Calculated properties

- Sc2VPO8 [No. 119]: LAK cell volume per atom 11.4 Å³/atom
- PdNi2Si2 [No. 139], at 2 GPa: DFT (PBEsol) R(589 nm) 59.57 %, index of refraction n for 589 nm light 2.888, k at 589 nm 3.668, index of refraction n for 193 nm light 1.702, k at 193 nm 2.088
- Ir2Pb [No. 62]: r2SCAN+SOC cell volume per atom 17.4 Å³/atom
- BiNbO4 (bismuth niobate) [No. 141]: r2SCAN meta-GGA bulk modulus 125 GPa
- Tl2CdZnF6 [No. 225]: r2SCAN meta-GGA E_f -2.32 eV/atom
- Sr2CaB6O12 [No. 148], on the lattice of Ba2CaB6O12: r2SCANh theoretical Eg (direct) 6.606 eV, median energy of optical transitions 12.90 eV
- TiSiO4 (titanium orthosilicate) [No. 88], +4.5% uniaxial strain along [110]: GW (G0W0@r2SCAN) theoretical Eg (direct) 3.964 eV
- Ta4VPd [Amm2], +3% uniaxial strain along [100]: DFT (PBEsol) theoretical VBM–CBM gap 0.00 eV
- BaZnGa2In [I-4m2]: PET-MAD-S 1.6 (machine-learned potential) lowest optical phonon frequency at Γ (imaginary shown as negative) 48.94 cm⁻¹
- Hf2TaPdSi4 [No. 25]: r2SCAN meta-GGA DOS within ~0.2 eV of EF 0.524 states/eV per atom
- GaAlSb2 [No. 25]: DFT (PBEsol) harmonic mean of the directional hole effective masses 0.096 m0, E − E(P-4m2 order, 22% unlike pairs) 1.285 meV atom⁻¹
- Hf2InTe4 [No. 10], +3% uniaxial strain along [010]: r2SCAN meta-GGA first-shell In bond distance (max.) 3.458 angstrom, mean strain normal to the load axis -0.706 %